Calculated properties

Formula  Symmetry  Case  Method  Remark  Result
reaction [Fe(H₂O)₆]³⁺ + C₄H₅NO₄²⁻ ⇌ [Fe(C₄H₅NO₄)(H₂O)₃]⁺ + 3 H₂O in aqueous solution  -  ligand, in any protonation state: L-aspartate  PBE0-D3(BJ)/SMD//B3LYP-D4 with no outer waters  the same calculation in ωB97M-V/SMD missed its lab check; the method's mean absolute error on like measurements is 8.8 log units  log₁₀ K_bind (25 °C) 36.8
isolated P⁰–Te⁰ atom pair  -  lowest state found, E(AB) − E(A) − E(B)  scalar-relativistic MP2  not checked against measurements  pair potential V(r) at r = 1.6 Å 9.055 eV; pair potential V(r) at r = 1.8 Å 1.033 eV; pair potential V(r) at r = 2 Å -1.986 eV; pair potential V(r) at r = 2.2 Å -2.964 eV
polar orthorhombic (Pca21) Hf0.5Zr0.5O2 with Si on 9.38% of the cation sites  -  stress-free, one quasi-random Zr15Hf14Si3O64 cell, uniform polarization reversal through the tetragonal structure  HSE06 on r2SCAN+rVV10 geometries  not checked against measurements; the tetragonal structure is distorted; the reversed state isn't stable  energy barrier to the tetragonal phase 3.8 meV per formula unit
bare (100) face of TiN  -  reaction RuO4 → RuO3* + O* at a full inhibitor layer of benzotriazole (bound by benzotriazole → C6H4N3* + ½ H2; 5.0 per nm²), 1.78 nm² slab cell, gas phase at 10 Pa  transition-state theory on optB88-vdW//r2SCAN+rVV10  not checked against measurements; from a constrained structure, not a true saddle; the adsorbed precursor is ionized, so this holds only at about one per cell; the top may be a constrained point on the way into the layer; with estimated vibrations  decadic logarithm of the rate coefficient in s⁻¹ for reaction out of the adsorbed state at 250 °C -19.2
the gas-phase insertion IrF6 + SiCl2 → Ir(SiCl2F)F5  -  -  ωB97X-D3(BJ)  -  R_Ir–F (reacting bond in reactant 1) 1.83 Å; Ir–F Mayer bond order in the first reactant (reacting bond) 0.96; Ir partial charge in the first reactant (Hirshfeld scheme) 0.87 e
a free-standing (100) film of 6 cation layers cut from polar orthorhombic (Pca21) HfO2  -  polar axis c, at -1.5% biaxial strain, bare  r2SCAN+rVV10  not checked against measurements  avg. bond length of surface O (CN = 2) 2.00 Å; mean QTAIM charge of surface O with 2 nearest-neighbour cations -1.26 e; avg. bond length of surface O (CN = 3) 2.05 Å; mean QTAIM charge of surface O with 3 nearest-neighbour cations -1.29 e; avg. bond length of surface O (CN = 4) 2.20 Å; mean QTAIM charge of surface O with 4 nearest-neighbour cations -1.33 e
fcc Ir(111) / D023 Al3Zr(114) junction  -  stacking from bottom to top, 28:3 coincidence cell, strain ≤ 1.4%, close-packed rows rotated by 13° from one crystal to the next  PBEsol  the same calculation in r2SCAN missed its lab check; an idealized interface  work of adhesion between lower Ir and upper Al₃Zr 4.33 J m-2
decomposition of surface-bound CHC to surface-bound C2 and hydrogen adatom on W(110)  -  -  RPBE//rev-vdW-DF2  -  activation barrier relative to the adsorbed reactant 1.08 eV
Si3 W5  I4/mcm, #140  off-center C on W's site, W 4b site  PBEsol  not checked against measurements; may not be converged with the cell's size  defect formation energy relative to the lowest-energy C site at the W-rich limit where a native defect becomes spontaneous 1.11 eV; defect formation energy relative to the lowest-energy C site at the Si-rich limit where a native defect becomes spontaneous 0.00 eV; E_f − E_f,min for C sites at mid-range chemical potentials 0.06 eV
bcc W(110)–fcc Cu(111) heterointerface (interfacial C, Γ = 7 atoms/nm²)  -  stacking from bottom to top, 14:18 coincidence cell, strain ≤ 1.3%, close-packed rows rotated by 6° from one crystal to the next  PBEsol + Landauer transport  the same calculation in r2SCAN missed its lab check on sharp joins of pure metals; an idealized interface; a lower structure may exist  resistance–area product (RA) 1.44 fΩ m²; mean electron reflectivity seen from the lower W 53.8 %; 1 − T̄ for electrons incident from the upper Cu (T̄ = mean transmission probability) 63.4 %; Landauer conductance per unit cross-sectional area 0.4080 ×10¹⁵ S/m²
otherwise H-terminated Si(110)  -  reaction Ge2H6(g) → GeH3* + GeH3* (dissociative adsorption) at two bonded surface atoms (bare Ge and bare Ge), surface cell area 1.25 nm²  r2SCAN+rVV10  not checked against measurements; other bonds change too; the product isn't quite the equation's  overall reaction energy, from the separated reactants to the product -0.53 eV
an O vacancy with added NH near the interface of amorphous Al2O3 on amorphous InGaZnO4  -  2.4 Å into the amorphous InGaZnO4 from interface 1  TASK  one site in one model; one charge is only metastable; the glass itself may hold the carrier; the same calculation in HSE06 missed its lab check  defect level (+1/0) above EV of a-InGaZnO₄ -0.05 eV